First-principles data

rhombohedral AlFe₈ (space group R-3), (21-31) slab
functional: r2SCAN
surface energy per unit area: 2.50 J/m^2